compound; case; method; remark; result
low-density a-InGaZnO4 model with ρ = 5.24 g·cm⁻³; "Zn atom (bonded to 4 O; 3.69 Å from the defect) at an O vacancy (charge 0; the missing O was bonded to 1 Ga and 2 Zn; nearest metals Ga at 1.4 Å, Zn at 1.6 Å, Zn at 2.4 Å, Zn at 3.2 Å and In at 3.5 Å)"; LAK on r2SCAN geometries; "such values missed their lab check; a learned potential made the glass"; nuclear quadrupole coupling constant C_Q of ⁶⁷Zn -25.5 MHz
amorphous InGaZnO_x (In/Ga/Zn molar ratio 5/1/6); "Zn atom (bonded to 4 O; 3.29 Å from the defect) at an O vacancy holding two H (charge 0; as two H on metals; the missing O was bonded to 1 In and 3 Zn; nearest metals Zn at 1.9 Å, Zn at 1.9 Å, In at 2.1 Å, Zn at 2.2 Å and In at 3.6 Å)"; LAK on r2SCAN geometries; "such values missed their lab check; a learned potential made the glass; the sign means little, as η is near 1"; nuclear quadrupole coupling constant C_Q of ⁶⁷Zn 12.7 MHz
amorphous InGaZnO_x (In/Ga/Zn molar ratio 4/2/3); "Zn atom (neighbours O at 1.88, 1.96, 1.97 and 2.02 Å; nearest metal Zn at 2.98 Å; 2.59 Å from the defect) at interstitial H (charge +1; as a hydroxyl; nearest metals Zn at 2.4 Å, In at 2.5 Å, Zn at 2.6 Å, In at 2.7 Å and Ga at 3.0 Å)"; HSE06 on r2SCAN geometries; "such values missed their lab check; a learned potential made the glass"; "nuclear quadrupole coupling constant C_Q of ⁶⁷Zn -17.3 MHz; ηQ 0.43"
amorphous InGaZnO_x (In/Ga/Zn molar ratio 1/3/2); Zn atom (bonded to 4 O at 1.88 to 2.07 Å), quenched structure 5, no defects; HSE06 on r2SCAN geometries; "such values missed their lab check; a learned potential made the glass; the sign means little, as η is near 1"; nuclear quadrupole coupling constant C_Q of ⁶⁷Zn -33.3 MHz